Formula	Symmetry	Method	Remark	Mixing enthalpy with respect to Cm Ta₂O₅ and Cm Nb₂O₅ [meV atom⁻¹]
triclinic TaNb₅O₁₅ (tantalum niobium oxide)	P1, no. 1	PBE	doubtful: it includes the strain energy of another functional's geometry	-2.651